DFT results

compound  symmetry  case  theory  result
antifluorite potassium sulphide  -  (111) facet, 12.9 Å film  LAK  computed band gap Eg 2.4 eV
MgSnO2  Pm, #6  -  r2SCAN+D3(BJ)  cell parameter a 6.172 Å; unit cell dimension b 3.996 Å; lattice constant c 8.325 Å